| crystal | system | functional | remark | electron affinity [eV] |
|---|---|---|---|---|
| GeBi2SeTe3 | sheet | rSCAN | doubtful | 5.07 |